DFT results

Ba2GaTeS5 (Cmc21); r2SCAN+rVV10; states at Fermi level with spin-orbit coupling 0.06 per eV per atom
bismuth hafnium selenide BiHfSe (P3m1, #156); r2SCAN+rVV10; states at Fermi level with spin-orbit coupling 0.45 per eV per atom
Ag₂Nb₃TeS₆ (Amm2, #38); r²SCAN; states at Fermi level with spin-orbit coupling 0.33 per eV per atom
LaPo₂ (P4/nmm, #129); r2SCAN+rVV10; states at Fermi level with spin-orbit coupling 0.19 per eV per atom
hafnium nickel palladium arsenide Hf₃Ni₂Pd₂As₄ (Pm, #6); r²SCAN; states at Fermi level with spin-orbit coupling 0.10 per eV per atom
intermetallic Rh₂IrGa₈ (C2/m, #12); r²SCAN; states at Fermi level with spin-orbit coupling 0.31 per eV per atom
zirconium platinum sulfide Zr₃PtS (Cmcm, #63); r²SCAN; states at Fermi level with spin-orbit coupling 0.72 per eV per atom; cohesive energy with spin-orbit coupling 6.21 eV/atom
chromium niobium telluride CrNb₂Te₆ (P1̄, #2); r2SCAN+rVV10; states at Fermi level with spin-orbit coupling 0.38 per eV per atom
intermetallic W₄Rh₅Cu (Pmmm, #47); r²SCAN; states at Fermi level with spin-orbit coupling 0.61 per eV per atom; cohesive energy with spin-orbit coupling 6.17 eV/atom
RbNa2Te2 (P21/m); r2SCAN+rVV10; states at Fermi level with spin-orbit coupling 0.05 per eV per atom
Cu2Ag5Au5 (C2/m); r²SCAN; states at Fermi level with spin-orbit coupling 0.25 per eV per atom
intermetallic Ca₆AuIn₃ (P2₁/m, #11); r²SCAN; states at Fermi level with spin-orbit coupling 0.37 per eV per atom
intermetallic ScPtGa (Pnma, #62); r²SCAN; states at Fermi level with spin-orbit coupling 0.42 per eV per atom
Hf2AuZn16 (R3m); r²SCAN; states at Fermi level with spin-orbit coupling 0.21 per eV per atom
actinium iridium boride Ac₂Ir₅B₄ (Fmmm, #69); r²SCAN; states at Fermi level with spin-orbit coupling 0.24 per eV per atom
intermetallic TaMoCo₄ (P3̄m1, #164); r²SCAN; states at Fermi level with spin-orbit coupling 1.03 per eV per atom
Zr3IrPd (Cmcm); r²SCAN; states at Fermi level with spin-orbit coupling 0.86 per eV per atom
Y₆Si₂TeS₃ (C2/m, #12); r²SCAN; states at Fermi level with spin-orbit coupling 0.28 per eV per atom
strontium copper tin germanide Sr₂Cu₃SnGe₄ (P4̄m2, #115); r²SCAN; states at Fermi level with spin-orbit coupling 0.35 per eV per atom
intermetallic HfRh₆Zn₅ (Cmmm, #65); r²SCAN; states at Fermi level with spin-orbit coupling 0.36 per eV per atom; cohesive energy with spin-orbit coupling 4.36 eV/atom
HfTiGe (P-62m); r²SCAN; states at Fermi level with spin-orbit coupling 0.45 per eV per atom
PtAlSn (F-43m); r²SCAN; states at Fermi level with spin-orbit coupling 0.29 per eV per atom
lanthanum iridium telluride La₃IrTe₂ (Fddd, #70); r2SCAN+rVV10; states at Fermi level with spin-orbit coupling 0.52 per eV per atom
PdGa2Sn (P21/m); r²SCAN; states at Fermi level with spin-orbit coupling 0.35 per eV per atom